When La4BiAs2Se (space group P2/m) is calculated with r2SCAN+rVV10, the average Bader volume per La atom is 23.7 Å3, the average Bader volume per Bi atom is 43.5 Å3, the average Bader volume per As atom is 36.1 Å3 and the average Bader volume per Se atom is 35.9 Å3.
We ran r2SCAN+rVV10 on Cs2AgCmI6 (space group Fm-3m) and found that its separation of the two highest valence bands in the VBM spin channel is 0.01 eV.
We ran r2SCAN+rVV10 on Hg2O(NO3) (space group P21/c) and found that its hole mass 28° off [10−1] is 0.61 m0, its hole mass 11° off [101] is 1.6 m0 and its b-axis hole effective mass is 3.5 m0.
When ZrNi4Pd (space group F-43m) is calculated with DFT (r2SCAN), the magnetic moment on the zirconium atom is -0.10 μ_B, the magnetic moment on the nickel atom is 0.38 μ_B and the magnetic moment on the palladium atom is 0.04 μ_B.
When Zn5Cu5Ni2 (space group C2/m) is calculated with DFT (r2SCAN), the DOS(EF) is 0.39 per eV per atom.
We ran r2SCAN+rVV10 on ordered K0.5Na0.5InBr4 (space group I-4m2) and found that its CBM effective mass is 0.42 m0.
When RhNi4Fe (space group Amm2) is calculated with DFT (r2SCAN), the net magnetization is 1.1 μB per atom.
When K3SmB2O6 (space group Pnma) is calculated with DFT (r2SCAN), the volume per atom is 15 Å3/atom.